DFT results

Calculations on 1T-hafnium(IV) sulfide [P-3m1, trigonal] with AMSET without the carriers' screening of phonons (r2SCAN's bands fitted to HSE06's, with spin-orbit coupling) yield a polar optical phonon (POP) fraction of intrinsic hole scattering at 600 K of 92 %, an AMSET peak σS² along the most favorable axis divided by σS² along the least favorable axis at equal p-type doping and 600 K of 2.6, a peak thermoelectric power factor (PF) for holes along the most favorable axis calculated with AMSET at 600 K of 9.2 μW/(cm K²), an electrical conductivity σ computed with AMSET for 10¹⁹ cm⁻³ hole doping at 600 K of 13 S/cm and an AMSET-calculated mobility at 600 K for a hole concentration of 10¹⁹ cm⁻³ of 8 cm²/(V s). Calculations on HgCd3S4 [Pmn21] with AMSET without the carriers' screening of phonons (r2SCAN's bands fitted to HSE06's, with spin-orbit coupling) yield a polar optical phonon (POP) fraction of intrinsic hole scattering at 600 K of 95 %, an AMSET peak σS² along the most favorable axis divided by σS² along the least favorable axis at equal p-type doping and 600 K of 1.2, a peak thermoelectric power factor (PF) for holes along the most favorable axis calculated with AMSET at 600 K of 10.5 μW/(cm K²), an electrical conductivity σ computed with AMSET for 10¹⁹ cm⁻³ hole doping at 600 K of 7 S/cm and an AMSET-calculated mobility at 600 K for a hole concentration of 10¹⁹ cm⁻³ of 5 cm²/(V s). With AMSET without the carriers' screening of phonons (r2SCAN's bands fitted to HSE06's, with spin-orbit coupling), we obtain for Zn2Ni3O8 [C2/m] a polar optical phonon (POP) fraction of intrinsic hole scattering at 600 K of 93 %, an AMSET peak σS² along the most favorable axis divided by σS² along the least favorable axis at equal p-type doping and 600 K of 3.1, a peak thermoelectric power factor (PF) for holes along the most favorable axis calculated with AMSET at 600 K of 12.2 μW/(cm K²), an electrical conductivity σ computed with AMSET for 10¹⁹ cm⁻³ hole doping at 600 K of 2 S/cm and an AMSET-calculated mobility at 600 K for a hole concentration of 10¹⁹ cm⁻³ of 1 cm²/(V s). Calculations on monoclinic Cd2ZnTe3 [Cc, monoclinic] with AMSET without the carriers' screening of phonons (r2SCAN's bands fitted to HSE06's, with spin-orbit coupling) yield a polar optical phonon (POP) fraction of intrinsic hole scattering at 600 K of 93 %, an AMSET peak σS² along the most favorable axis divided by σS² along the least favorable axis at equal p-type doping and 600 K of 1.0, a peak thermoelectric power factor (PF) for holes along the most favorable axis calculated with AMSET at 600 K of 12.7 μW/(cm K²), an electrical conductivity σ computed with AMSET for 10¹⁹ cm⁻³ hole doping at 600 K of 38 S/cm and an AMSET-calculated mobility at 600 K for a hole concentration of 10¹⁹ cm⁻³ of 24 cm²/(V s). Calculations on tetragonal Be2SnGeAs4 [I-4, tetragonal] with AMSET without the carriers' screening of phonons (r2SCAN's bands fitted to HSE06's, with spin-orbit coupling) yield a polar optical phonon (POP) fraction of intrinsic hole scattering at 600 K of 88 %, an AMSET peak σS² along the most favorable axis divided by σS² along the least favorable axis at equal p-type doping and 600 K of 1.0, a peak thermoelectric power factor (PF) for holes along the most favorable axis calculated with AMSET at 600 K of 40.7 μW/(cm K²), an electrical conductivity σ computed with AMSET for 10¹⁹ cm⁻³ hole doping at 600 K of 166 S/cm and an AMSET-calculated mobility at 600 K for a hole concentration of 10¹⁹ cm⁻³ of 104 cm²/(V s). With AMSET without the carriers' screening of phonons (r2SCAN's bands fitted to HSE06's, with spin-orbit coupling), we obtain for tetragonal Cu2InGaS4 [I-4, tetragonal] a polar optical phonon (POP) fraction of intrinsic hole scattering at 600 K of 94 %, an AMSET peak σS² along the most favorable axis divided by σS² along the least favorable axis at equal p-type doping and 600 K of 1.1, a peak thermoelectric power factor (PF) for holes along the most favorable axis calculated with AMSET at 600 K of 29.6 μW/(cm K²), an electrical conductivity σ computed with AMSET for 10¹⁹ cm⁻³ hole doping at 600 K of 19 S/cm and an AMSET-calculated mobility at 600 K for a hole concentration of 10¹⁹ cm⁻³ of 12 cm²/(V s). With AMSET without the carriers' screening of phonons (r2SCAN's bands fitted to HSE06's, with spin-orbit coupling), we obtain for Cu2MgSiSe4 [I-42m] a polar optical phonon (POP) fraction of intrinsic hole scattering at 600 K of 97 %, an AMSET peak σS² along the most favorable axis divided by σS² along the least favorable axis at equal p-type doping and 600 K of 1.7, a peak thermoelectric power factor (PF) for holes along the most favorable axis calculated with AMSET at 600 K of 21.2 μW/(cm K²), an electrical conductivity σ computed with AMSET for 10¹⁹ cm⁻³ hole doping at 600 K of 22 S/cm and an AMSET-calculated mobility at 600 K for a hole concentration of 10¹⁹ cm⁻³ of 14 cm²/(V s). Calculations on chalcopyrite CuGaS2 [I-42d] with AMSET without the carriers' screening of phonons (r2SCAN's bands fitted to HSE06's, with spin-orbit coupling) yield a polar optical phonon (POP) fraction of intrinsic hole scattering at 600 K of 97 %, an AMSET peak σS² along the most favorable axis divided by σS² along the least favorable axis at equal p-type doping and 600 K of 1.0, a peak thermoelectric power factor (PF) for holes along the most favorable axis calculated with AMSET at 600 K of 23.0 μW/(cm K²), an electrical conductivity σ computed with AMSET for 10¹⁹ cm⁻³ hole doping at 600 K of 20 S/cm and an AMSET-calculated mobility at 600 K for a hole concentration of 10¹⁹ cm⁻³ of 12 cm²/(V s). Calculations on monoclinic Li2SnS3 [C2/c, monoclinic] with AMSET without the carriers' screening of phonons (r2SCAN's bands fitted to HSE06's, with spin-orbit coupling) yield a polar optical phonon (POP) fraction of intrinsic hole scattering at 600 K of 96 %, an AMSET peak σS² along the most favorable axis divided by σS² along the least favorable axis at equal p-type doping and 600 K of 1.2, a peak thermoelectric power factor (PF) for holes along the most favorable axis calculated with AMSET at 600 K of 9.8 μW/(cm K²), an electrical conductivity σ computed with AMSET for 10¹⁹ cm⁻³ hole doping at 600 K of 5 S/cm and an AMSET-calculated mobility at 600 K for a hole concentration of 10¹⁹ cm⁻³ of 3 cm²/(V s). With AMSET without the carriers' screening of phonons (r2SCAN's bands fitted to HSE06's, with spin-orbit coupling), we obtain for SiS [Cmc21] a polar optical phonon (POP) fraction of intrinsic hole scattering at 600 K of 95 %, an AMSET peak σS² along the most favorable axis divided by σS² along the least favorable axis at equal p-type doping and 600 K of 8.0, a peak thermoelectric power factor (PF) for holes along the most favorable axis calculated with AMSET at 600 K of 20.8 μW/(cm K²), an electrical conductivity σ computed with AMSET for 10¹⁹ cm⁻³ hole doping at 600 K of 35 S/cm and an AMSET-calculated mobility at 600 K for a hole concentration of 10¹⁹ cm⁻³ of 22 cm²/(V s). With AMSET without the carriers' screening of phonons (r2SCAN's bands fitted to HSE06's, with spin-orbit coupling), we obtain for Na2Ga2GeS6 [Fdd2] a polar optical phonon (POP) fraction of intrinsic hole scattering at 600 K of 88 %, an AMSET peak σS² along the most favorable axis divided by σS² along the least favorable axis at equal p-type doping and 600 K of 2.5, a peak thermoelectric power factor (PF) for holes along the most favorable axis calculated with AMSET at 600 K of 1.2 μW/(cm K²), an electrical conductivity σ computed with AMSET for 10¹⁹ cm⁻³ hole doping at 600 K of 1 S/cm and an AMSET-calculated mobility at 600 K for a hole concentration of 10¹⁹ cm⁻³ of 1 cm²/(V s). Calculations on orthorhombic Ba2YInSe5 [Cmc2_1, orthorhombic] with AMSET without the carriers' screening of phonons (r2SCAN's bands fitted to HSE06's, with spin-orbit coupling) yield a polar optical phonon (POP) fraction of intrinsic hole scattering at 600 K of 99 %, an AMSET peak σS² along the most favorable axis divided by σS² along the least favorable axis at equal p-type doping and 600 K of 2.3, a peak thermoelectric power factor (PF) for holes along the most favorable axis calculated with AMSET at 600 K of 2.9 μW/(cm K²), an electrical conductivity σ computed with AMSET for 10¹⁹ cm⁻³ hole doping at 600 K of 5 S/cm and an AMSET-calculated mobility at 600 K for a hole concentration of 10¹⁹ cm⁻³ of 3 cm²/(V s). Calculations on HgZn2Te3 [Cc] with AMSET without the carriers' screening of phonons (r2SCAN's bands fitted to HSE06's, with spin-orbit coupling) yield a polar optical phonon (POP) fraction of intrinsic hole scattering at 600 K of 94 %, an AMSET peak σS² along the most favorable axis divided by σS² along the least favorable axis at equal p-type doping and 600 K of 1.1, a peak thermoelectric power factor (PF) for holes along the most favorable axis calculated with AMSET at 600 K of 12.5 μW/(cm K²), an electrical conductivity σ computed with AMSET for 10¹⁹ cm⁻³ hole doping at 600 K of 42 S/cm and an AMSET-calculated mobility at 600 K for a hole concentration of 10¹⁹ cm⁻³ of 26 cm²/(V s). With AMSET without the carriers' screening of phonons (r2SCAN's bands fitted to HSE06's, with spin-orbit coupling), we obtain for orthorhombic Lu2SeS2 [Immm, orthorhombic] a polar optical phonon (POP) fraction of intrinsic hole scattering at 600 K of 98 %, an AMSET peak σS² along the most favorable axis divided by σS² along the least favorable axis at equal p-type doping and 600 K of 3.6, a peak thermoelectric power factor (PF) for holes along the most favorable axis calculated with AMSET at 600 K of 11.0 μW/(cm K²), an electrical conductivity σ computed with AMSET for 10¹⁹ cm⁻³ hole doping at 600 K of 13 S/cm and an AMSET-calculated mobility at 600 K for a hole concentration of 10¹⁹ cm⁻³ of 8 cm²/(V s). Calculations on tetragonal tristrontium diphosphide (Sr3P2) [I-42d, tetragonal] with AMSET without the carriers' screening of phonons (r2SCAN's bands fitted to HSE06's, with spin-orbit coupling) yield a polar optical phonon (POP) fraction of intrinsic hole scattering at 600 K of 97 %, an AMSET peak σS² along the most favorable axis divided by σS² along the least favorable axis at equal p-type doping and 600 K of 4.9, a peak thermoelectric power factor (PF) for holes along the most favorable axis calculated with AMSET at 600 K of 4.6 μW/(cm K²), an electrical conductivity σ computed with AMSET for 10¹⁹ cm⁻³ hole doping at 600 K of 8 S/cm and an AMSET-calculated mobility at 600 K for a hole concentration of 10¹⁹ cm⁻³ of 5 cm²/(V s). Calculations on monoclinic Ca3Al2P4 [C2/c, monoclinic] with AMSET without the carriers' screening of phonons (r2SCAN's bands fitted to HSE06's, with spin-orbit coupling) yield a polar optical phonon (POP) fraction of intrinsic hole scattering at 600 K of 98 %, an AMSET peak σS² along the most favorable axis divided by σS² along the least favorable axis at equal p-type doping and 600 K of 3.7, a peak thermoelectric power factor (PF) for holes along the most favorable axis calculated with AMSET at 600 K of 6.8 μW/(cm K²), an electrical conductivity σ computed with AMSET for 10¹⁹ cm⁻³ hole doping at 600 K of 33 S/cm and an AMSET-calculated mobility at 600 K for a hole concentration of 10¹⁹ cm⁻³ of 20 cm²/(V s). With AMSET without the carriers' screening of phonons (r2SCAN's bands fitted to HSE06's, with spin-orbit coupling), we obtain for tetragonal Cu2BeSnTe4 [I-4, tetragonal] a polar optical phonon (POP) fraction of intrinsic hole scattering at 600 K of 87 %, an AMSET peak σS² along the most favorable axis divided by σS² along the least favorable axis at equal p-type doping and 600 K of 1.0, a peak thermoelectric power factor (PF) for holes along the most favorable axis calculated with AMSET at 600 K of 38.5 μW/(cm K²), an electrical conductivity σ computed with AMSET for 10¹⁹ cm⁻³ hole doping at 600 K of 163 S/cm and an AMSET-calculated mobility at 600 K for a hole concentration of 10¹⁹ cm⁻³ of 102 cm²/(V s). Calculations on cubic antiperovskite Ca3PN with AMSET without the carriers' screening of phonons (r2SCAN's bands fitted to HSE06's, with spin-orbit coupling) yield a polar optical phonon (POP) fraction of intrinsic hole scattering at 600 K of 99 %, an AMSET peak σS² along the most favorable axis divided by σS² along the least favorable axis at equal p-type doping and 600 K of 1.0, a peak thermoelectric power factor (PF) for holes along the most favorable axis calculated with AMSET at 600 K of 6.6 μW/(cm K²), an electrical conductivity σ computed with AMSET for 10¹⁹ cm⁻³ hole doping at 600 K of 24 S/cm and an AMSET-calculated mobility at 600 K for a hole concentration of 10¹⁹ cm⁻³ of 15 cm²/(V s). Calculations on orthorhombic KLuZnTe3 [Cmcm, orthorhombic] with AMSET without the carriers' screening of phonons (r2SCAN's bands fitted to HSE06's, with spin-orbit coupling) yield a polar optical phonon (POP) fraction of intrinsic hole scattering at 600 K of 98 %, an AMSET peak σS² along the most favorable axis divided by σS² along the least favorable axis at equal p-type doping and 600 K of 8.4, a peak thermoelectric power factor (PF) for holes along the most favorable axis calculated with AMSET at 600 K of 8.5 μW/(cm K²), an electrical conductivity σ computed with AMSET for 10¹⁹ cm⁻³ hole doping at 600 K of 20 S/cm and an AMSET-calculated mobility at 600 K for a hole concentration of 10¹⁹ cm⁻³ of 12 cm²/(V s). Calculations on orthorhombic Sr3TaAs3O [Pnma, orthorhombic] with AMSET without the carriers' screening of phonons (r2SCAN's bands fitted to HSE06's, with spin-orbit coupling) yield a polar optical phonon (POP) fraction of intrinsic hole scattering at 600 K of 96 %, an AMSET peak σS² along the most favorable axis divided by σS² along the least favorable axis at equal p-type doping and 600 K of 7.2, a peak thermoelectric power factor (PF) for holes along the most favorable axis calculated with AMSET at 600 K of 3.8 μW/(cm K²), an electrical conductivity σ computed with AMSET for 10¹⁹ cm⁻³ hole doping at 600 K of 6 S/cm and an AMSET-calculated mobility at 600 K for a hole concentration of 10¹⁹ cm⁻³ of 4 cm²/(V s). With AMSET without the carriers' screening of phonons (r2SCAN's bands fitted to HSE06's, with spin-orbit coupling), we obtain for Cu2SiSe3 [Cc] a polar optical phonon (POP) fraction of intrinsic hole scattering at 600 K of 90 %, an AMSET peak σS² along the most favorable axis divided by σS² along the least favorable axis at equal p-type doping and 600 K of 3.4, a peak thermoelectric power factor (PF) for holes along the most favorable axis calculated with AMSET at 600 K of 46.2 μW/(cm K²), an electrical conductivity σ computed with AMSET for 10¹⁹ cm⁻³ hole doping at 600 K of 47 S/cm and an AMSET-calculated mobility at 600 K for a hole concentration of 10¹⁹ cm⁻³ of 29 cm²/(V s). Calculations on tetragonal CuIn5Te8 [P-42m, tetragonal] with AMSET without the carriers' screening of phonons (r2SCAN's bands fitted to HSE06's, with spin-orbit coupling) yield a polar optical phonon (POP) fraction of intrinsic hole scattering at 600 K of 93 %, an AMSET peak σS² along the most favorable axis divided by σS² along the least favorable axis at equal p-type doping and 600 K of 201.6, a peak thermoelectric power factor (PF) for holes along the most favorable axis calculated with AMSET at 600 K of 12.8 μW/(cm K²), an electrical conductivity σ computed with AMSET for 10¹⁹ cm⁻³ hole doping at 600 K of 37 S/cm and an AMSET-calculated mobility at 600 K for a hole concentration of 10¹⁹ cm⁻³ of 23 cm²/(V s). Calculations on NaP5 [Pnma] with AMSET without the carriers' screening of phonons (r2SCAN's bands fitted to HSE06's, with spin-orbit coupling) yield a polar optical phonon (POP) fraction of intrinsic hole scattering at 600 K of 98 %, an AMSET peak σS² along the most favorable axis divided by σS² along the least favorable axis at equal p-type doping and 600 K of 1.9, a peak thermoelectric power factor (PF) for holes along the most favorable axis calculated with AMSET at 600 K of 8.1 μW/(cm K²), an electrical conductivity σ computed with AMSET for 10¹⁹ cm⁻³ hole doping at 600 K of 8 S/cm and an AMSET-calculated mobility at 600 K for a hole concentration of 10¹⁹ cm⁻³ of 5 cm²/(V s). With AMSET without the carriers' screening of phonons (r2SCAN's bands fitted to HSE06's, with spin-orbit coupling), we obtain for orthorhombic BaCaSn [Pnma, orthorhombic] a polar optical phonon (POP) fraction of intrinsic hole scattering at 600 K of 92 %, an AMSET peak σS² along the most favorable axis divided by σS² along the least favorable axis at equal p-type doping and 600 K of 8.3, a peak thermoelectric power factor (PF) for holes along the most favorable axis calculated with AMSET at 600 K of 11.1 μW/(cm K²), an electrical conductivity σ computed with AMSET for 10¹⁹ cm⁻³ hole doping at 600 K of 12 S/cm and an AMSET-calculated mobility at 600 K for a hole concentration of 10¹⁹ cm⁻³ of 7 cm²/(V s). With AMSET without the carriers' screening of phonons (r2SCAN's bands fitted to HSE06's, with spin-orbit coupling), we obtain for tetragonal Cu2InAlTe4 [I-4, tetragonal] a polar optical phonon (POP) fraction of intrinsic hole scattering at 600 K of 92 %, an AMSET peak σS² along the most favorable axis divided by σS² along the least favorable axis at equal p-type doping and 600 K of 1.0, a peak thermoelectric power factor (PF) for holes along the most favorable axis calculated with AMSET at 600 K of 24.2 μW/(cm K²), an electrical conductivity σ computed with AMSET for 10¹⁹ cm⁻³ hole doping at 600 K of 82 S/cm and an AMSET-calculated mobility at 600 K for a hole concentration of 10¹⁹ cm⁻³ of 51 cm²/(V s). With AMSET without the carriers' screening of phonons (r2SCAN's bands fitted to HSE06's, with spin-orbit coupling), we obtain for chalcopyrite CdSiAs2 [I-42d] a polar optical phonon (POP) fraction of intrinsic hole scattering at 600 K of 94 %, an AMSET peak σS² along the most favorable axis divided by σS² along the least favorable axis at equal p-type doping and 600 K of 1.1, a peak thermoelectric power factor (PF) for holes along the most favorable axis calculated with AMSET at 600 K of 26.4 μW/(cm K²), an electrical conductivity σ computed with AMSET for 10¹⁹ cm⁻³ hole doping at 600 K of 98 S/cm and an AMSET-calculated mobility at 600 K for a hole concentration of 10¹⁹ cm⁻³ of 61 cm²/(V s). With AMSET without the carriers' screening of phonons (r2SCAN's bands fitted to HSE06's, with spin-orbit coupling), we obtain for half-Heusler TiPdSn a polar optical phonon (POP) fraction of intrinsic hole scattering at 600 K of 86 %, an AMSET peak σS² along the most favorable axis divided by σS² along the least favorable axis at equal p-type doping and 600 K of 1.0, a peak thermoelectric power factor (PF) for holes along the most favorable axis calculated with AMSET at 600 K of 94.6 μW/(cm K²), an electrical conductivity σ computed with AMSET for 10¹⁹ cm⁻³ hole doping at 600 K of 41 S/cm and an AMSET-calculated mobility at 600 K for a hole concentration of 10¹⁹ cm⁻³ of 25 cm²/(V s). With AMSET without the carriers' screening of phonons (r2SCAN's bands fitted to HSE06's, with spin-orbit coupling), we obtain for ottemannite Sn2S3 [Pnma] a polar optical phonon (POP) fraction of intrinsic hole scattering at 600 K of 90 %, an AMSET peak σS² along the most favorable axis divided by σS² along the least favorable axis at equal p-type doping and 600 K of 11.1, a peak thermoelectric power factor (PF) for holes along the most favorable axis calculated with AMSET at 600 K of 9.5 μW/(cm K²), an electrical conductivity σ computed with AMSET for 10¹⁹ cm⁻³ hole doping at 600 K of 11 S/cm and an AMSET-calculated mobility at 600 K for a hole concentration of 10¹⁹ cm⁻³ of 7 cm²/(V s). With AMSET without the carriers' screening of phonons (r2SCAN's bands fitted to HSE06's, with spin-orbit coupling), we obtain for SrAgTeF [P4/nmm] a polar optical phonon (POP) fraction of intrinsic hole scattering at 600 K of 98 %, an AMSET peak σS² along the most favorable axis divided by σS² along the least favorable axis at equal p-type doping and 600 K of 76.1, a peak thermoelectric power factor (PF) for holes along the most favorable axis calculated with AMSET at 600 K of 5.2 μW/(cm K²), an electrical conductivity σ computed with AMSET for 10¹⁹ cm⁻³ hole doping at 600 K of 10 S/cm and an AMSET-calculated mobility at 600 K for a hole concentration of 10¹⁹ cm⁻³ of 6 cm²/(V s). Calculations on KCuZrS3 [Cmcm] with AMSET without the carriers' screening of phonons (r2SCAN's bands fitted to HSE06's, with spin-orbit coupling) yield a polar optical phonon (POP) fraction of intrinsic hole scattering at 600 K of 98 %, an AMSET peak σS² along the most favorable axis divided by σS² along the least favorable axis at equal p-type doping and 600 K of 526.3, a peak thermoelectric power factor (PF) for holes along the most favorable axis calculated with AMSET at 600 K of 7.2 μW/(cm K²), an electrical conductivity σ computed with AMSET for 10¹⁹ cm⁻³ hole doping at 600 K of 9 S/cm and an AMSET-calculated mobility at 600 K for a hole concentration of 10¹⁹ cm⁻³ of 6 cm²/(V s).